TaRuCo [P6₃/mmc], (10-10) slab, 10.9 Å film | MACE-MPA-0 (machine-learned potential) | surface energy γ: 2.78 J m⁻²
ZrTaW₂C₄ [P2₁/m], (0 1 0) slab, 7.8 Å film | optB88-vdW (remark: doubtful: it includes the strain energy of another functional's geometry) | surface energy γ: 3.19 J m⁻²
CrCoP [Pnma], (0 1 0) slab, 7.0 Å film | DFT (PBEsol) | surface energy γ: 2.68 J m⁻²
Fr₂ScAgCl₆ [Fm-3m], (1 1 0) slab, 14.7 Å film | DFT (PBEsol) | surface energy γ: 0.20 J m⁻²
Hf₅MoN₆ [P-62m], (10-10) slab, 9.2 Å film | PET-OMat-S (machine-learned potential) | surface energy γ: 1.92 J m⁻²
CaO₃ [Aea2], (0 1 0) slab, 9.1 Å film | DFT (PBEsol) | surface energy γ: 0.60 J m⁻²
Ir₆Zn₅Ge [Cmmm], (0 1 0) slab, 12.7 Å film | r²SCAN+SOC (remark: doubtful: it includes the strain energy of another functional's geometry) | surface energy γ: 1.96 J m⁻²
Ta4FeCo [I422], (100) surface, 6.0 Å film | SevenNet-0 (machine-learned potential) | surface energy γ: 2.90 J m⁻²
Ti₂SnN [R3m], (11-20) slab, 4.6 Å film | HSE12s (remark: doubtful: it includes the strain energy of another functional's geometry) | surface energy γ: 1.56 J m⁻²
Cs2Rb2HgBi2 [R-3m], (11-20) surface, 15.9 Å film | DFT (PBEsol) | surface energy γ: 0.20 J m⁻²
SrNbIr [P4/nmm], (1 0 0) slab, 11.3 Å film | DFT-LDA (remark: doubtful: it includes the strain energy of another functional's geometry) | surface energy γ: 1.51 J m⁻²
MgScZr2 [Pmm2], (110) surface, 10.3 Å film | HSE06 hybrid DFT (remark: doubtful: it includes the strain energy of another functional's geometry) | surface energy γ: 1.44 J m⁻²
Sn₃Sb₂Se₆ [P-31m], (10-10) slab, 12.1 Å film | DFT (PBEsol) (remark: doubtful: the cell's symmetry or starting geometry may have kept it from a lower structure) | surface energy γ: 0.51 J m⁻²
K4BeP2 [R-3m], (11-20) surface, 11.0 Å film | WC (remark: doubtful: it includes the strain energy of another functional's geometry) | surface energy γ: 0.41 J m⁻²
TiNiAl₆ [C2/m], (0 1 0) slab, 9.8 Å film | r2SCAN meta-GGA (remark: doubtful: it includes the strain energy of another functional's geometry) | surface energy γ: 1.45 J m⁻²
InAl₃P₂Sb₂ [P3m1], (11-20) slab, 8.3 Å film | HISS+SOC (remark: doubtful: it includes the strain energy of another functional's geometry) | surface energy γ: 0.60 J m⁻²
HfTiGe [P-62m], (10-10) slab, 18.2 Å film | HSE06 hybrid DFT (remark: doubtful: it includes the strain energy of another functional's geometry) | surface energy γ: 2.45 J m⁻²
SrLaZn2Si2 [P-3m1], (11-20) surface, 4.2 Å film | HISS (remark: doubtful: it includes the strain energy of another functional's geometry) | surface energy γ: 1.14 J m⁻²
CaMg₅Pt₆ [Cmmm], (0 1 0) slab, 6.4 Å film | r2SCAN meta-GGA | surface energy γ: 1.55 J m⁻²
Y2SiSe [R-3m], (10-10) surface, 3.5 Å film | r2SCAN meta-GGA | surface energy γ: 1.37 J m⁻²
RuCo3 [P-6m2], (11-20) surface, 7.7 Å film | DFT-LDA (remark: doubtful: it includes the strain energy of another functional's geometry) | surface energy γ: 3.24 J m⁻²
Cs₂TeCl₄I₂ [I4/mmm], (1 0 1) slab, 18.8 Å film | r²SCAN+D3(BJ)-ATM | surface energy γ: 0.12 J m⁻²
TaCo [Cmcm], (0 1 0) slab, 8.3 Å film | EAM (force field) | surface energy γ: 2.18 J m⁻²
BaMg₃ [P6₃/mmc], (0001) slab, 5.4 Å film | DFT-LDA (remark: doubtful: it includes the strain energy of another functional's geometry) | surface energy γ: 0.54 J m⁻²